formula & space group & system & functional & remark & calculated minimum direct energy gap [eV] \\
\hline
Li4SrN2 & I41/amd & - & revPBE & - & 1.285 \\
ScAlPAs & Pmn2$_1$ & on the lattice of InAlPAs & TPSS & - & 1.729 \\
K$_3$TaNb$_2$O$_9$ & P4mm & +4.5% shear strain between [110] and [001] & GGA-PBEsol & doubtful: the cells may differ in a second way, such as a distortion that only some of them made, so their differences needn't come from the stated change & 2.578 \\
hafnium silicate & Cmmm & - & r²SCAN & - & 2.444 \\
CsO3Cl & Pnma & - & HSE06@PBE & - & 7.321 \\
RbLaTa2O7 & P4/mmm & +3% biaxial strain in the (110) plane, other dimensions held & HSE06@PBE & - & 4.310 \\
Ge3Si & P3m1 & -1.5% biaxial strain in the (0001) plane & rSCAN & - & 0.677 \\
Ge$_9$Si & I$\bar{4}$m2 & +0.75% shear strain between [100] and [001] & r²SCANh & doubtful: the step to a band edge, which was taken from another method's bands, may not hold here & 0.992 \\
ZnI$_2$O$_6$ & P2$_1$ & +0.75% biaxial strain in the (001) plane & r²SCAN & - & 3.719 \\
CdZnS$_2$ & P$\bar{4}$m2 & - & SCAN & - & 1.866 \\
Al4 Ga1 In1 P6 & #21 & [010] axis strained uniaxially by +1.5% & GW (G0W0@PBE) & - & 2.147 \\
MgZnSiO$_4$ & I2$_1$2$_1$2$_1$ & +4.5% shear strain between [010] and [100] & PBEsol+D3 & - & 3.521 \\
Pb$_3$STe$_2$ & I4/mmm & - & B3LYP & - & 1.197 \\
ZrSiC$_2$ & P6$_3$mc & - & GGA-PBEsol & - & 0.645 \\
LiMg$_6$InO$_8$ & P4/mmm & - & HSE06@PBE & - & 4.317 \\
ScZnInO4 & R3m & -2.4% uniaxial strain along [11-20], other dimensions held & PBE0 & - & 4.283 \\